Simulation summary

With r2SCAN, we obtain for Cr2Ru3Ir3 (space group Pm, monoclinic) a DOS at the Fermi level (SOC included) of 0.71 per eV per atom and a cohesion energy calculated with SO coupling of 5.70 eV atom⁻¹.